Relaxed structures from a DFT study of interstitial As in GaAs (F-43m)

They can include metastable forms and reference structures, such as a clean host or a free molecule. Learned potentials proposed many of the starting structures, and made any amorphous part.

A periodic cell (As109Ga108, charge -1), relaxed in HSE06:
217
Lattice="0 0 -17.0037 17.0042 0 0 0 -17.0043 0" pbc="T T T"
Ga -0.001 -11.343 -17
Ga 5.671 -11.345 -17.002
Ga 2.839 -8.509 -17
Ga 2.892 -2.967 -16.798
Ga 16.972 -16.943 -16.67
As 7.06 -15.598 -15.608
As 12.755 -15.575 -15.588
As 4.247 -12.769 -15.602
As 9.912 -12.756 -15.593
As 15.574 -12.737 -15.574
As 1.418 -9.922 -15.586
As 7.088 -9.921 -15.59
As 12.74 -9.917 -15.591
As 4.255 -7.087 -15.584
As 9.922 -7.089 -15.59
As 15.575 -7.097 -15.587
As 7.093 -4.254 -15.576
As 12.757 -4.253 -15.594
As 9.92 -1.414 -15.59
As 1.384 -4.345 -15.511
As 4.352 -1.471 -15.451
As 15.506 -1.455 -15.495
As 1.401 -15.421 -15.4
Ga 2.852 -16.991 -14.158
Ga 8.495 -16.996 -14.182
Ga 5.668 -14.172 -14.174
Ga 11.335 -14.165 -14.177
Ga 2.843 -11.339 -14.176
Ga 8.505 -11.336 -14.174
Ga 14.16 -11.324 -14.174
Ga 0 -8.505 -14.169
Ga 5.679 -8.501 -14.174
Ga 11.333 -8.502 -14.171
Ga 8.51 -5.673 -14.175
Ga 14.169 -5.669 -14.168
Ga 11.34 -2.831 -14.175
Ga 14.126 -16.991 -14.126
Ga 2.841 -5.711 -14.124
Ga 5.756 -2.847 -14.07
Ga 17.001 -2.848 -14.142
Ga 16.988 -14.038 -14.049
As 9.915 -15.579 -12.765
As 7.088 -12.751 -12.76
As 12.746 -12.744 -12.758
As 4.261 -9.918 -12.762
As 9.918 -9.918 -12.754
As 15.579 -9.912 -12.753
As 7.092 -7.085 -12.755
As 12.749 -7.086 -12.755
As 9.925 -4.252 -12.758
As 1.419 -1.412 -12.751
As 4.264 -15.576 -12.73
As 15.575 -15.565 -12.735
As 1.433 -12.672 -12.673
As 1.411 -7.105 -12.728
As 4.262 -4.265 -12.732
As 15.578 -4.263 -12.732
As 7.139 -1.4 -12.698
As 12.728 -1.417 -12.725
Ga 5.682 -16.993 -11.318
Ga 11.318 -16.996 -11.333
Ga 17.001 -16.997 -11.338
Ga 2.844 -14.157 -11.32
Ga 8.507 -14.164 -11.343
Ga 14.154 -14.159 -11.33
Ga 5.677 -11.333 -11.344
Ga 11.335 -11.334 -11.336
Ga 16.995 -11.287 -11.297
Ga 2.844 -8.506 -11.341
Ga 8.504 -8.502 -11.336
Ga 14.164 -8.502 -11.339
Ga 5.676 -5.678 -11.326
Ga 11.335 -5.67 -11.34
Ga 17 -5.677 -11.321
Ga 2.836 -2.833 -11.336
Ga 8.53 -2.838 -11.318
Ga 14.162 -2.836 -11.325
As 1.417 -15.581 -9.92
As 7.104 -15.574 -9.914
As 12.735 -15.575 -9.923
As 4.265 -12.736 -9.916
As 9.92 -12.749 -9.919
As 15.574 -12.737 -9.922
As 1.417 -9.878 -9.919
As 7.089 -9.917 -9.919
As 12.75 -9.918 -9.918
As 4.26 -7.097 -9.922
As 9.919 -7.085 -9.919
As 15.578 -7.096 -9.917
As 1.417 -4.251 -9.919
As 7.096 -4.255 -9.921
As 12.741 -4.256 -9.917
As 4.254 -1.413 -9.918
As 9.919 -1.41 -9.919
As 15.584 -1.414 -9.92
Ga 2.838 -16.997 -8.5
Ga 8.522 -16.996 -8.504
Ga 14.158 -16.994 -8.518
Ga 5.686 -14.158 -8.506
Ga 11.332 -14.164 -8.493
Ga 16.996 -14.158 -8.517
Ga 2.845 -11.287 -8.539
Ga 8.505 -11.334 -8.501
Ga 14.162 -11.334 -8.493
Ga 5.675 -8.502 -8.498
Ga 11.334 -8.502 -8.501
Ga 16.996 -8.507 -8.497
Ga 2.839 -5.677 -8.517
Ga 8.503 -5.67 -8.497
Ga 14.162 -5.679 -8.512
Ga 5.676 -2.836 -8.513
Ga 11.309 -2.838 -8.519
Ga 17.001 -2.834 -8.501
As 1.402 -12.675 -7.164
As 4.263 -15.564 -7.103
As 9.924 -15.58 -7.073
As 15.575 -15.577 -7.107
As 12.751 -12.752 -7.076
As 7.093 -12.744 -7.079
As 4.26 -9.913 -7.083
As 9.921 -9.919 -7.084
As 15.578 -9.919 -7.077
As 1.424 -7.107 -7.111
As 7.089 -7.086 -7.082
As 12.746 -7.086 -7.084
As 4.26 -4.264 -7.108
As 9.913 -4.253 -7.08
As 15.575 -4.266 -7.107
As 1.414 -1.411 -7.088
As 7.11 -1.417 -7.114
As 12.7 -1.401 -7.139
Ga 2.853 -14.038 -5.783
Ga 14.086 -2.847 -5.766
Ga 5.714 -16.989 -5.713
Ga 11.344 -16.998 -5.655
Ga 16.99 -16.991 -5.677
Ga 8.505 -14.165 -5.66
Ga 14.171 -14.174 -5.662
Ga 5.681 -11.323 -5.662
Ga 11.334 -11.337 -5.663
Ga 16.997 -11.341 -5.663
Ga 2.835 -8.505 -5.667
Ga 8.506 -8.502 -5.666
Ga 14.16 -8.503 -5.664
Ga 5.668 -5.669 -5.669
Ga 11.328 -5.673 -5.663
Ga 16.997 -5.715 -5.716
Ga 2.837 -2.848 -5.698
Ga 8.498 -2.831 -5.663
As 1.433 -15.422 -4.433
As 15.491 -1.472 -4.384
As 7.084 -15.575 -4.25
As 4.268 -12.736 -4.262
As 1.417 -9.923 -4.252
As 15.582 -7.09 -4.256
As 1.447 -4.347 -4.334
As 12.745 -4.254 -4.263
As 4.33 -1.451 -4.346
As 12.78 -15.601 -4.229
As 9.927 -12.756 -4.243
As 15.592 -12.769 -4.236
As 7.099 -9.914 -4.246
As 12.75 -9.922 -4.247
As 4.261 -7.095 -4.25
As 9.916 -7.088 -4.248
As 7.078 -4.252 -4.244
As 9.917 -1.415 -4.249
Ga 2.864 -16.945 -3.162
Ga 16.941 -2.982 -3.037
Ga 8.494 -17.002 -2.835
Ga 0.025 -14.205 -2.829
Ga 5.643 -14.186 -2.81
Ga 11.35 -14.177 -2.83
Ga 2.837 -11.344 -2.837
Ga 8.508 -11.341 -2.83
Ga 14.168 -11.346 -2.835
Ga 5.677 -8.507 -2.828
Ga 11.334 -8.505 -2.832
Ga 16.999 -8.511 -2.838
Ga 2.839 -5.69 -2.831
Ga 8.501 -5.668 -2.832
Ga 14.169 -5.666 -2.835
Ga 5.665 -2.83 -2.818
Ga 11.339 -2.834 -2.837
Ga 14.235 -0.033 -2.833
As 0.793 -0.886 -2.427
As 4.189 -15.642 -1.475
As 9.919 -15.589 -1.417
As 15.653 -15.644 -1.36
As 1.418 -12.756 -1.416
As 7.083 -12.753 -1.426
As 12.757 -12.756 -1.407
As 4.255 -9.924 -1.416
As 9.919 -9.919 -1.417
As 15.584 -9.925 -1.417
As 1.417 -7.1 -1.418
As 7.086 -7.082 -1.411
As 12.749 -7.085 -1.423
As 15.6 -4.258 -1.428
As 4.23 -4.248 -1.407
As 9.919 -4.249 -1.417
As 7.078 -1.412 -1.41
As 12.759 -1.413 -1.426
As 2.04 -0.866 -0.407
Ga 11.344 -17.001 0.001
Ga 2.811 -14.206 -0.002
Ga 8.49 -14.176 -0.003
Ga 14.201 -14.187 -0.02
Ga 11.333 -11.342 -0.003
Ga 8.503 -8.504 -0.001
Ga 14.162 -8.509 -0.005
Ga 5.664 -5.66 0
Ga 11.336 -5.67 -0.002
Ga 16.997 -5.694 -0.004
Ga 8.499 -2.833 0.002
Ga 14.17 -2.833 -0.017
Ga 5.606 -0.031 0.001

A periodic cell (As109Ga108, charge +1), relaxed in HSE06:
217
Lattice="0 0 -17.0037 17.0042 0 0 0 -17.0043 0" pbc="T T T"
Ga 2.871 -14.154 -16.99
Ga 8.458 -14.143 -16.981
Ga 5.665 -11.316 -16.99
Ga 11.337 -11.339 -16.999
Ga 2.818 -8.504 -16.994
Ga 8.513 -8.508 -16.993
Ga 5.668 -5.694 -16.986
Ga 11.339 -5.673 -16.993
Ga 2.88 -2.855 -16.983
Ga 8.462 -2.852 -16.985
Ga 5.668 0 -16.984
Ga 0.183 -16.986 -16.877
Ga 11.126 -16.969 -16.866
As 7.07 -15.582 -15.563
As 12.734 -15.616 -15.6
As 9.915 -12.751 -15.585
As 15.582 -12.788 -15.613
As 4.263 -12.733 -15.569
As 1.404 -9.924 -15.581
As 7.092 -9.914 -15.577
As 12.757 -9.924 -15.588
As 4.237 -7.095 -15.576
As 9.927 -7.091 -15.578
As 15.583 -7.077 -15.59
As 7.07 -4.275 -15.563
As 1.418 -4.249 -15.589
As 12.767 -4.226 -15.612
As 4.271 -1.425 -15.561
As 15.601 -1.383 -15.609
As 1.528 -15.549 -15.485
As 9.809 -1.444 -15.487
Ga 0.004 -14.166 -14.154
Ga 5.665 -14.159 -14.151
Ga 11.336 -14.168 -14.175
Ga 14.174 -11.352 -14.182
Ga 2.828 -11.329 -14.162
Ga 8.505 -11.332 -14.161
Ga 5.667 -8.503 -14.164
Ga 11.342 -8.508 -14.164
Ga 16.996 -8.498 -14.17
Ga 2.823 -5.674 -14.164
Ga 8.509 -5.679 -14.159
Ga 14.159 -5.659 -14.179
Ga 11.339 -2.844 -14.165
Ga 16.997 -2.831 -14.182
Ga 14.173 -0.005 -14.168
Ga 8.44 -16.998 -14.1
Ga 5.668 -2.852 -14.144
Ga 2.892 -0.014 -14.105
As 9.922 -15.586 -12.751
As 15.583 -15.587 -12.754
As 12.754 -12.757 -12.757
As 15.581 -9.922 -12.761
As 1.407 -7.088 -12.75
As 12.756 -7.083 -12.755
As 15.583 -4.247 -12.761
As 1.41 -1.421 -12.751
As 12.753 -1.419 -12.755
As 4.274 -15.577 -12.715
As 1.411 -12.742 -12.745
As 7.091 -12.747 -12.745
As 4.249 -9.917 -12.75
As 9.923 -9.919 -12.749
As 7.085 -7.089 -12.749
As 4.237 -4.262 -12.743
As 9.927 -4.26 -12.747
As 7.059 -1.432 -12.709
Ga 2.828 -14.164 -11.332
Ga 8.513 -14.163 -11.336
Ga 14.17 -14.169 -11.337
Ga 5.668 -11.333 -11.335
Ga 11.341 -11.334 -11.338
Ga 17 -11.325 -11.335
Ga 2.832 -8.5 -11.338
Ga 8.503 -8.504 -11.334
Ga 14.17 -8.502 -11.336
Ga 5.667 -5.674 -11.335
Ga 11.342 -5.674 -11.33
Ga 16.996 -5.668 -11.34
Ga 2.818 -2.844 -11.334
Ga 8.513 -2.845 -11.33
Ga 14.17 -2.836 -11.337
Ga -0.001 0 -11.336
Ga 5.666 -0.002 -11.311
Ga 11.337 -0.001 -11.337
As 1.414 -15.586 -9.921
As 7.084 -15.578 -9.932
As 12.754 -15.587 -9.919
As 4.247 -12.747 -9.923
As 9.927 -12.748 -9.918
As 15.583 -12.747 -9.923
As 1.414 -9.915 -9.923
As 7.086 -9.919 -9.92
As 12.755 -9.92 -9.918
As 4.249 -7.088 -9.921
As 9.923 -7.089 -9.919
As 15.581 -7.077 -9.916
As 1.404 -4.257 -9.915
As 7.092 -4.261 -9.924
As 12.757 -4.249 -9.914
As 4.249 -1.429 -9.932
As 9.924 -1.419 -9.918
As 15.585 -1.418 -9.917
Ga 2.862 -17 -8.532
Ga 0.005 -14.154 -8.513
Ga 5.674 -14.161 -8.517
Ga 11.337 -14.171 -8.506
Ga 2.835 -11.329 -8.509
Ga 8.507 -11.332 -8.507
Ga 14.166 -11.34 -8.498
Ga 5.668 -8.503 -8.505
Ga 11.341 -8.5 -8.504
Ga 17 -8.503 -8.513
Ga 2.828 -5.676 -8.509
Ga 8.505 -5.677 -8.506
Ga 14.174 -5.656 -8.486
Ga 5.665 -2.848 -8.522
Ga 11.337 -2.839 -8.499
Ga 17.001 -2.832 -8.5
Ga 8.473 -0.01 -8.534
Ga 14.169 -0.001 -8.506
As 4.267 -15.583 -7.107
As 9.857 -15.571 -7.135
As 15.601 -15.589 -7.096
As 12.756 -12.768 -7.07
As 1.423 -12.748 -7.09
As 7.078 -12.74 -7.098
As 4.247 -9.915 -7.091
As 9.927 -9.92 -7.091
As 15.583 -9.916 -7.091
As 1.411 -7.093 -7.096
As 7.091 -7.093 -7.091
As 12.754 -7.081 -7.082
As 4.263 -4.269 -7.105
As 9.915 -4.253 -7.087
As 1.473 -1.43 -7.128
As 7.066 -1.422 -7.107
As 12.74 -1.397 -7.075
As 15.582 -4.225 -7.05
Ga 0.14 -16.931 -5.761
Ga 8.472 -14.162 -5.676
Ga 14.216 -14.17 -5.668
Ga 2.881 -14.143 -5.695
Ga 0.005 -11.325 -5.684
Ga 5.674 -11.321 -5.678
Ga 11.337 -11.332 -5.667
Ga 2.828 -8.506 -5.674
Ga 8.513 -8.502 -5.675
Ga 14.17 -8.501 -5.669
Ga 0.004 -5.684 -5.673
Ga 5.665 -5.687 -5.679
Ga 11.336 -5.663 -5.67
Ga 8.458 -2.857 -5.696
Ga 2.871 -2.848 -5.684
Ga 5.667 -0.001 -5.681
Ga 11.209 -0.022 -5.746
Ga 14.143 -2.8 -5.632
As 12.524 -15.463 -4.375
As 15.903 -1.509 -4.389
As 1.502 -15.571 -4.267
As 7.068 -15.581 -4.257
As 4.267 -12.732 -4.256
As 9.856 -12.703 -4.268
As 1.414 -9.918 -4.252
As 7.084 -9.906 -4.26
As 12.754 -9.919 -4.251
As 4.274 -7.123 -4.261
As 9.922 -7.087 -4.253
As 15.584 -7.084 -4.251
As 1.528 -4.353 -4.289
As 7.07 -4.275 -4.256
As 4.268 -1.427 -4.258
As 9.846 -1.429 -4.27
As 15.601 -12.743 -4.249
As 12.734 -4.238 -4.223
Ga 0.14 -14.077 -2.908
Ga 0.183 -2.961 -2.852
Ga 11.126 -2.972 -2.87
Ga 5.667 -14.157 -2.833
Ga 11.209 -14.092 -2.812
Ga 2.862 -11.306 -2.838
Ga 8.473 -11.304 -2.824
Ga 14.169 -11.332 -2.833
Ga -0.001 -8.502 -2.834
Ga 5.666 -8.527 -2.832
Ga 11.337 -8.501 -2.833
Ga 2.892 -5.733 -2.82
Ga 8.44 -5.738 -2.84
Ga 14.173 -5.67 -2.829
Ga 5.668 -2.854 -2.834
Ga 13.178 -0.051 -2.783
Ga 2.879 -0.011 -2.823
Ga 8.456 -0.004 -2.83
As 15.337 -0.634 -2.2
As 15.601 -4.229 -1.451
As 4.268 -15.58 -1.407
As 9.846 -15.568 -1.405
As 12.74 -12.763 -1.437
As 1.473 -12.71 -1.404
As 7.066 -12.731 -1.412
As 4.249 -9.906 -1.405
As 9.924 -9.92 -1.415
As 15.585 -9.921 -1.416
As 1.41 -7.087 -1.413
As 7.059 -7.129 -1.402
As 12.753 -7.083 -1.416
As 9.81 -4.351 -1.39
As 4.271 -4.277 -1.409
As 1.485 -1.434 -1.4
As 7.066 -1.428 -1.406
As 15.903 -15.449 -1.326
As 12.289 -1.606 -1.228
Ga 14.174 -2.773 -0.061
Ga 14.143 -14.206 -0.034
Ga 17.001 -11.339 -0.002
Ga 14.17 -8.501 0.002
Ga 16.997 -5.656 -0.003

A periodic cell (As109Ga108, net moment 1 μB), relaxed in HSE06:
217
Lattice="0 0 -17.0037 17.0042 0 0 0 -17.0043 0" pbc="T T T"
Ga 2.87 -14.146 -16.985
Ga 0.009 -11.322 -16.991
Ga 5.681 -11.322 -16.997
Ga 2.831 -8.489 -17.001
Ga 5.67 -5.684 -17.002
Ga 2.87 -2.854 -16.993
Ga 5.668 -0.004 -16.997
Ga 14.146 -14.066 -16.904
Ga 0.265 -0.013 -16.735
As 7.084 -15.589 -15.585
As 12.762 -15.624 -15.618
As 9.922 -12.762 -15.592
As 4.277 -12.733 -15.569
As 1.423 -9.906 -15.577
As 7.098 -9.916 -15.58
As 12.752 -9.92 -15.587
As 4.251 -7.087 -15.58
As 9.923 -7.086 -15.59
As 15.583 -7.078 -15.593
As 1.42 -4.25 -15.58
As 7.082 -4.262 -15.586
As 12.767 -4.221 -15.616
As 4.269 -1.424 -15.566
As 9.915 -1.424 -15.601
As 15.595 -12.678 -15.505
As 15.622 -1.421 -15.541
As 1.6 -15.532 -15.4
Ga 5.684 -14.168 -14.158
Ga 11.345 -14.195 -14.194
Ga 2.839 -11.327 -14.161
Ga 8.511 -11.341 -14.169
Ga -0.001 -8.489 -14.169
Ga 5.67 -8.505 -14.167
Ga 11.333 -8.505 -14.176
Ga 2.833 -5.67 -14.167
Ga 8.502 -5.676 -14.174
Ga 14.16 -5.657 -14.188
Ga 5.677 -2.849 -14.162
Ga 11.337 -2.841 -14.184
Ga 8.502 -0.01 -14.176
Ga 14.186 -0.002 -14.159
Ga 0.014 -14.146 -14.13
Ga 14.17 -11.287 -14.119
Ga 0.007 -2.855 -14.13
Ga 2.946 -0.016 -14.054
As 9.92 -15.594 -12.764
As 12.749 -12.762 -12.765
As 9.921 -9.922 -12.756
As 7.084 -7.089 -12.754
As 12.75 -7.083 -12.768
As 9.917 -4.255 -12.766
As 7.087 -1.423 -12.753
As 12.75 -1.422 -12.761
As 4.318 -15.573 -12.682
As 15.592 -15.582 -12.745
As 1.431 -12.733 -12.723
As 7.095 -12.75 -12.748
As 4.255 -9.917 -12.745
As 15.596 -9.891 -12.729
As 1.42 -7.087 -12.749
As 4.25 -4.257 -12.75
As 15.583 -4.273 -12.741
As 1.434 -1.424 -12.731
Ga 11.326 -5.678 -11.352
Ga 2.842 -14.168 -11.316
Ga 8.506 -14.178 -11.341
Ga 14.166 -14.167 -11.337
Ga 11.331 -11.35 -11.347
Ga 0.003 -11.322 -11.319
Ga 5.669 -11.341 -11.332
Ga 2.833 -8.505 -11.33
Ga 8.498 -8.511 -11.341
Ga 14.161 -8.497 -11.343
Ga 5.663 -5.677 -11.337
Ga 17.002 -5.684 -11.33
Ga 2.838 -2.849 -11.323
Ga 8.496 -2.848 -11.348
Ga 14.163 -2.845 -11.343
Ga 0.002 -0.004 -11.332
Ga 5.699 -0.015 -11.301
Ga 11.33 -0.009 -11.345
As 1.415 -15.589 -9.916
As 7.087 -15.583 -9.913
As 12.744 -15.591 -9.93
As 9.914 -12.757 -9.926
As 4.252 -12.75 -9.905
As 15.581 -12.749 -9.921
As 1.42 -9.916 -9.902
As 7.081 -9.923 -9.919
As 12.745 -9.925 -9.938
As 4.246 -7.089 -9.916
As 9.911 -7.093 -9.929
As 15.587 -7.114 -9.933
As 1.414 -4.262 -9.918
As 7.076 -4.258 -9.924
As 12.741 -4.268 -9.935
As 4.247 -1.423 -9.913
As 9.902 -1.426 -9.937
As 15.58 -1.426 -9.927
Ga 5.659 -14.178 -8.494
Ga 11.328 -14.175 -8.514
Ga 16.999 -14.168 -8.509
Ga 2.831 -11.341 -8.489
Ga 8.493 -11.348 -8.507
Ga 14.164 -11.327 -8.514
Ga 5.659 -8.511 -8.502
Ga 11.321 -8.523 -8.519
Ga 17.001 -8.505 -8.491
Ga 2.826 -5.676 -8.498
Ga 8.487 -5.682 -8.513
Ga 14.151 -5.721 -8.549
Ga 11.308 -2.856 -8.532
Ga 5.652 -2.848 -8.505
Ga 16.995 -2.846 -8.511
Ga 2.824 -0.01 -8.498
Ga 8.475 -0.018 -8.525
Ga 14.151 -0.016 -8.519
As 15.585 -4.334 -7.162
As 4.236 -15.594 -7.08
As 9.865 -15.584 -7.135
As 15.572 -15.594 -7.11
As 1.408 -12.762 -7.078
As 7.074 -12.757 -7.086
As 12.742 -12.742 -7.104
As 4.244 -9.922 -7.079
As 9.906 -9.931 -7.094
As 15.581 -9.923 -7.084
As 1.41 -7.086 -7.077
As 7.071 -7.093 -7.089
As 12.738 -7.114 -7.106
As 4.234 -4.255 -7.084
As 9.901 -4.269 -7.099
As 1.399 -1.424 -7.085
As 7.063 -1.426 -7.098
As 12.718 -1.441 -7.124
Ga 14.113 -2.972 -5.807
Ga 11.243 -0.028 -5.757
Ga 2.806 -14.195 -5.655
Ga 8.486 -14.175 -5.672
Ga 14.174 -14.159 -5.711
Ga 5.653 -11.35 -5.669
Ga 11.328 -11.336 -5.672
Ga 16.997 -11.34 -5.666
Ga 2.824 -8.505 -5.667
Ga 8.482 -8.523 -5.679
Ga 14.163 -8.505 -5.671
Ga 5.648 -5.678 -5.674
Ga 11.306 -5.713 -5.694
Ga 17.001 -5.666 -5.66
Ga 8.468 -2.856 -5.693
Ga 2.816 -2.841 -5.663
Ga 5.655 -0.009 -5.671
Ga 16.952 -0.022 -5.683
As 12.595 -15.51 -4.405
As 15.492 -1.55 -4.434
As 7.07 -15.591 -4.256
As 4.235 -12.762 -4.252
As 15.573 -12.76 -4.253
As 9.897 -12.742 -4.259
As 7.062 -9.925 -4.256
As 12.748 -9.923 -4.253
As 4.232 -7.083 -4.251
As 9.894 -7.114 -4.262
As 15.578 -7.087 -4.253
As 7.065 -4.268 -4.259
As 12.712 -4.301 -4.288
As 4.239 -1.422 -4.251
As 9.876 -1.441 -4.282
As 1.382 -15.624 -4.239
As 1.413 -9.92 -4.248
As 1.383 -4.221 -4.233
Ga 13.731 -0.241 -3.269
Ga 0.096 -14.067 -2.855
Ga 11.193 -2.972 -2.887
Ga 5.662 -14.167 -2.834
Ga 11.289 -14.159 -2.826
Ga 2.881 -11.287 -2.831
Ga 8.486 -11.327 -2.837
Ga 14.167 -11.335 -2.833
Ga 5.657 -8.497 -2.84
Ga 11.329 -8.505 -2.837
Ga 16.999 -8.502 -2.833
Ga 2.812 -5.657 -2.841
Ga 8.451 -5.721 -2.849
Ga 14.156 -5.667 -2.844
Ga 5.657 -2.845 -2.838
Ga 16.944 -2.766 -2.822
Ga 2.841 -0.002 -2.815
Ga 8.481 -0.016 -2.849
As 15.359 -0.186 -1.638
As 12.566 -1.551 -1.509
As 4.255 -15.582 -1.409
As 9.89 -15.594 -1.428
As 12.747 -12.76 -1.427
As 1.495 -12.678 -1.405
As 7.079 -12.749 -1.419
As 4.271 -9.892 -1.404
As 9.917 -9.923 -1.42
As 15.586 -9.922 -1.414
As 1.407 -7.078 -1.417
As 7.067 -7.114 -1.413
As 12.748 -7.087 -1.422
As 4.259 -4.273 -1.418
As 9.838 -4.334 -1.415
As 15.573 -4.239 -1.427
As 1.458 -1.42 -1.379
As 7.073 -1.426 -1.42
As 16.1 -15.094 -0.901
Ga 14.178 -2.766 -0.056
Ga 8.491 -14.168 -0.001
Ga 11.334 -11.34 -0.003
Ga 8.509 -8.505 0
Ga 14.167 -8.501 -0.002
Ga 11.341 -5.666 0.001
Ga 16.998 -5.652 -0.002
Ga 8.489 -2.846 -0.006
Ga 11.317 -0.022 -0.049
